First-principles data

- Mn2CoAl in P4mm: DFT-PBEsol (remark: doubtful) average DOS within approximately ±0.4 eV of the Fermi level 0.572 states/eV per atom, spin polarization around the Fermi energy 52.54 %, maximum site-projected spin moment 2.098 Bohr magnetons
- Co3Ag in P-6m2, (11-20) surface plane, 5.2 Å film: DFT-HSE06 average DOS within approximately ±0.2 eV of the Fermi level 0.294 states/eV per atom, maximum site-projected spin moment 2.154 Bohr magnetons
- Ti8SnGeN4O2 in Imm2: DFT-PBEsol average DOS within approximately ±0.4 eV of the Fermi level 0.502 states/eV per atom, VRH shear modulus G 108.1 GPa, Young's modulus (Voigt–Reuss–Hill average) 274.8 GPa, ω_max(Γ) of the simulation cell 656.9 1/cm, energy of mixing ΔE_mix (reference states: Ti4SnN2O and Ti4GeN2O, both in space group P-6m2) 3.794 meV/atom, Poisson's ratio from the Hill-averaged bulk and shear moduli 0.271
- NbPd5Ag2 in I4/mmm, platinum-for-palladium substitution (Pt_Pd) (next to 4 Ag, 2 Nb and 6 Pd), 1 in 20: DFT-PBEsol (remark: doubtful: it relaxed to a cell whose proportions differ from the given one's by over 8%) average DOS within approximately ±0.4 eV of the Fermi level 0.490 states/eV per atom